Calculated properties

monoclinic HfO2(-111) fluorinated to 18.3 F atoms/nm², surface Hf atom (bonded to 3 O and 4 F, and to O of the adsorbate; 2.1 Å below the adsorbate-free surface's top heavy atom) beside intact adsorbed H2O, adsorbed at a surface density of 0.76 × 10¹⁴ per cm² | r2SCAN on r2SCAN+rVV10 geometries (remark: the surface is metastable, as it has a lower form; a bond of the surface opens) | Hf Bader charge (ground state) 2.73 e | net Bader charge of the core-ionized hafnium atom, core-hole charge included 2.92 e